Task: estimate the DFT-LDA result for monoclinic Nb2TiVO8 (niobium titanium vanadium oxide) [Cm] (+1.5% [001] uniaxial strain).
Answer: longest Ti–X distance (X = first-shell neighbor) 2.310 Å and average transverse strain -0.460 %

Q: What does DFT (PBE) give for brookite TiO2 [Pbca] (+1.5% biaxial strain in the (100) plane)?
A: The longest Ti–X distance (X = first-shell neighbor) is 2.138 Å and the out-of-plane strain normal to (100) is -1.396 %.

Q: What does DFT (PBE) give for monoclinic Hf3ZrTi2N6 (hafnium zirconium titanium nitride) [Pm] (under biaxial strain of -0.75% in the (001) plane)?
A: The longest Ti–X distance (X = first-shell neighbor) is 2.244 Å and the out-of-plane strain normal to (001) is 0.595 %.

Q: What does DFT (PBEsol) give for Ti2VC3 [Immm] (-0.5% biaxial strain in the (100) plane)?
A: The longest Ti–X distance (X = first-shell neighbor) is 2.134 Å and the out-of-plane strain normal to (100) is 0.272 %.

Q: What does r2SCAN meta-GGA give for ZrTiSi2 [Pmn21]?
A: The longest Ti–X distance (X = first-shell neighbor) is 2.771 Å.

Q: What does r2SCAN meta-GGA give for monoclinic ZrTi3Ge4Si4 [C2] (-1% [001] uniaxial strain)?
A: The longest Ti–X distance (X = first-shell neighbor) is 3.322 Å and the average transverse strain is 0.255 %.

Task: estimate the DFT (PBE) result for orthorhombic TiNbTa2Si8 (titanium niobium tantalum silicide) [C222] (under biaxial strain of -1.2% in the (010) plane).
Answer: longest Ti–X distance (X = first-shell neighbor) 3.237 Å and out-of-plane strain normal to (010) 0.700 %

Task: estimate the DFT-LDA result for orthorhombic TiNbVN3 (titanium niobium vanadium nitride) [Imm2] (under biaxial strain of +3% in the (100) plane).
Answer: longest Ti–X distance (X = first-shell neighbor) 2.170 Å and out-of-plane strain normal to (100) -1.983 %

Q: What does DFT (PBE) give for Ti2NbN3 [Immm] (+0.75% uniaxial strain along [100])?
A: The longest Ti–X distance (X = first-shell neighbor) is 2.155 Å and the average transverse strain is -0.210 %.

Task: estimate the DFT (PBEsol) result for orthorhombic Ti10Ge5Si [Amm2] (under biaxial strain of +3% in the (100) plane).
Answer: longest Ti–X distance (X = first-shell neighbor) 3.395 Å and out-of-plane strain normal to (100) -1.043 %

Q: What does DFT (PBEsol) give for monoclinic LiTiV2O6 (lithium titanium vanadium oxide) [Cm] (under biaxial strain of -0.8% in the (100) plane)?
A: The longest Ti–X distance (X = first-shell neighbor) is 2.066 Å and the out-of-plane strain normal to (100) is 0.696 %.

Q: What does DFT (PBEsol) give for orthorhombic TiSi (titanium monosilicide) [Cmmm]?
A: The longest Ti–X distance (X = first-shell neighbor) is 2.803 Å.

Task: estimate the r2SCAN meta-GGA result for monoclinic Ti-Nb-Mo compound TiNbMo4 [P2/m] (at 1.5 GPa).
Answer: longest Ti–X distance (X = first-shell neighbor) 3.143 Å and volume change -0.659 %

Task: estimate the DFT (PBEsol) result for monoclinic TiMoH (titanium molybdenum hydride) [Cm] (-1% [001] uniaxial strain).
Answer: longest Ti–X distance (X = first-shell neighbor) 1.880 Å and average transverse strain 0.430 %

Q: What does DFT (PBE) give for orthorhombic Ti2SiGe [Pmmm] (under biaxial strain of +3% in the (001) plane)?
A: The longest Ti–X distance (X = first-shell neighbor) is 2.883 Å and the out-of-plane strain normal to (001) is -4.515 %.

Q: What does DFT (PBE) give for TiMo2 [Fmmm] (-2% uniaxial strain along [010])?
A: The longest Ti–X distance (X = first-shell neighbor) is 2.748 Å and the average transverse strain is 0.659 %.

Task: estimate the DFT (PBE) result for orthorhombic TaTi3Si4 (tantalum titanium silicide) [Pmmm].
Answer: longest Ti–X distance (X = first-shell neighbor) 2.926 Å

Q: What does DFT (PBEsol) give for HfWTi2O8 [Pmm2]?
A: The longest Ti–X distance (X = first-shell neighbor) is 2.028 Å.

Task: estimate the DFT (PBE) result for orthorhombic TiMoSi2 (titanium molybdenum silicide) [Pmc21] (under biaxial strain of +0.75% in the (100) plane).
Answer: longest Ti–X distance (X = first-shell neighbor) 2.663 Å and out-of-plane strain normal to (100) -0.899 %

Q: What does PBE+D3(BJ) give for orthorhombic TiF2Br2 [Cmmm] (under biaxial strain of +0.8% in the (010) plane)?
A: The longest Ti–X distance (X = first-shell neighbor) is 1.971 Å and the out-of-plane strain normal to (010) is -0.173 %.

Task: estimate the DFT (PBE) result for Zr3TiS8 [Amm2] (at 1.5 GPa).
Answer: longest Ti–X distance (X = first-shell neighbor) 2.839 Å and volume change -1.618 %

Q: What does DFT (PBEsol) give for monoclinic TiVO4 (titanium vanadium oxide) [Pc] (under biaxial strain of +3% in the (010) plane)?
A: The longest Ti–X distance (X = first-shell neighbor) is 2.234 Å and the out-of-plane strain normal to (010) is -3.320 %.

Q: What does DFT (PBE) give for orthorhombic SrTiO3 (strontium titanium oxide) [Imma] (under biaxial strain of -2.4% in the (001) plane)?
A: The longest Ti–X distance (X = first-shell neighbor) is 1.969 Å and the out-of-plane strain normal to (001) is 1.541 %.

Task: estimate the r2SCAN meta-GGA result for monoclinic HfZr2TiO8 (hafnium zirconium titanium oxide) [Cm] (under biaxial strain of -0.75% in the (010) plane).
Answer: longest Ti–X distance (X = first-shell neighbor) 2.024 Å and out-of-plane strain normal to (010) 0.564 %